Simulation summary

compound & symmetry & case & method & remark & result \\
\hline
the gas-phase silylation Cu(P(CH3)3)Cp + SiH4 → Cu(P(CH3)3)(SiH3) + CpH & - & - & ωB97X-D3(BJ) & - & reacting Cu-C bond length in reactant 1 2.22 Å; first-reactant Mayer bond order for the Cu–C bond that undergoes reaction 1.34; Hirshfeld charge q_Cu in reactant 1 0.28 e; length of the hydrogen–silicon bond that reacts in the second reactant 1.48 Å; second-reactant Mayer bond order for the H–Si bond that undergoes reaction 0.96 \\
As_2O≡Ga• defect near the interface of Al2O3 on cation-ended In0.5Ga0.5As(001) & - & 0.5 Å into the In0.5Ga0.5As from interface 2, the lower cation-terminated (001) face of In0.5Ga0.5As against Al2O3, total charge 0, reaction: among the atoms of Ga• + HF, a step that breaks In-As, In-F, Al-O and O-H and forms Ga-F, In-H and Al-F & r2SCAN+rVV10 + transition-state theory with a kT/h prefactor & one path at one site in one model; a more direct path may be much lower; the products have a lower arrangement; not checked against measurements & log10 of the reverse-reaction rate per second with zero-point vibrational energy correction, 125 °C 10.0; log10 of the reverse-reaction rate per second with zero-point vibrational energy correction, 400 °C 11.4 \\
Si impurity replacing Hf at the 180° DW on (100) in the polar o-phase (Pca2_1) of HfO2 & - & tetragonal mode preserved across the wall, polar layers in registry, charge state 0, defect at (0, 0, 0) in the nonpolar parent cell, one defect per 51 Å² of wall & LDA on r2SCAN+rVV10 geometries & not checked against measurements & abs(E_domain 1 − E_domain 2) of the defect 0.005 eV \\
Si(001)-(2×1):H surface & - & band of the Ge-H stretch of GeH bonded to three Si (one mode per cell) at the reacting site before the step BH3(g) + H* → BH2* + H2(g) (at a surface Ge atom next to Si), in-plane cell area of 2.4 nm² & GGA-PBEsol & not checked against measurements; rough, from few k-points & IR intensity per cell summed over both in-plane directions 37 km/mol \\
amorphous InGaZnO4 of low density (4.75 g/cm³) & - & In atom (bonded to 6 O at 2.07 to 2.57 Å), defect-free, quenched sample 7 & r2SCAN with semicore states & such values missed their lab check, which had only other elements; a learned potential made the glass & ¹¹⁵In quadrupolar coupling constant C_Q 248 MHz \\
distorted cubic TaN(100), bare, with adsorbed B2H6 & - & coverage 0.65 per nm², reacted: 1 of its B on 1 N and 1 Ta, 2 of its H on 1 Ta, 1 of its B on 1 Ta, rearranged, and in the adsorbate 1 B-H bond opened & r2SCAN+rVV10 & this method missed its lab check; the thin slab distorts; the surface is metastable, as it has a lower form; other products may be lower & adsorption energy with surface reaction, referenced to the gas-phase molecule (exothermic negative) -1.91 eV \\
4H-carborundum & P63mc, hexagonal & tungsten incorporated on the silicon sublattice, 4H polytype, charge 0, spin 1, on the quasi-cubic site of Si, about C3v symmetry, nucleus: C with 4 Si at 1.88 to 1.89 Å, 4.34 Å from the atom with the most spin, mean of 6 alike & PBEsol on HSE06 geometries & - & isotropic HFCC for ¹³C 2.97 MHz; anisotropic ¹³C HFC A_aniso (A∥ = A_iso + 2A_aniso) 0.35 MHz; ∫(ρ↑ − ρ↓) dV over the atom's Voronoi cell 0.006 electrons \\
CH3C(CH2)CH3 adsorbed on Al/Rh-terminated RhAl(110) & - & - & RPBE//rev-vdW-DF2 & the same calculation in rev-vdW-DF2 missed its lab check & adsorbate binding energy (negative = attractive) 0.10 eV; formation energy referenced to gas-phase CH4 and H2 3.78 eV \\
amorphous ternary oxide containing gallium and zinc in a mole ratio of 1 to 5 & - & Zn atom (bonded to 3 O and 1 H; to 4 O without the defect; 1.90 Å from the defect) at an O vacancy holding one H (charge +1; as H on metal; the missing O was bonded to 4 Zn; nearest metals Zn at 1.8 Å, Zn at 1.9 Å, Zn at 1.9 Å, Zn at 2.7 Å and Ga at 3.8 Å) & LAK on r2SCAN geometries & such values missed their lab check; a learned potential made the glass & ⁶⁷Zn NMR quadrupolar coupling parameter C_Q -23.1 MHz \\
NH adsorbed on OH-terminated amorphous Al2O3 (7.2 OH nm⁻²) & - & coverage 0.90 per nm², reacted: NH2 (with H from the surface, on O) & RPBE-D3//r2SCAN+rVV10 & not checked against measurements; one small patch, and a learned potential made the glass; the surface is metastable, as it has a lower form; other products may be lower & adsorption energy with surface reaction, referenced to the gas-phase molecule (exothermic negative) -2.15 eV \\
pair of neutral In and W atoms in vacuum & - & vs. Ecm, classical scattering on the repulsive part of V(r), lowest state found & scalar-relativistic LDA & not checked against measurements & MTCS at 100 eV 5.43 Å²; MTCS at 300 eV 3.51 Å²; MTCS at 1000 eV 2.03 Å²; MTCS at 3000 eV 1.15 Å² \\
V_O with 2 added F near the a-HfO2/a-InGaZn4O7 interface & - & 1.8 angstroms inside the InGaZn4O7 (amorphous) from interface 1 & HSE & one site in one model; shallow levels aren't counted & equilibrium charge state over the entire bandgap of amorphous InGaZn4O7 0.00 e \\